{"compound": "4H-silicon carbide", "system": "native C interstitial neighboring interstitial O, 4H polytype, charge +1, spin 1/2, about Cs symmetry, nucleus: C with 2 C at 1.44 to 1.48 Å and 1 Si at 1.72 Å, part of the defect and with the most spin", "method": "r²SCAN on HSE06 geometries", "remark": "in a test radical the isotropic part was over 25% off the all-electron value", "isotropic ¹³C hyperfine coupling constant [MHz]": 97.6, "dipolar part of the ¹³C hyperfine interaction, (A∥ − A_iso)/2 [MHz]": 55.4}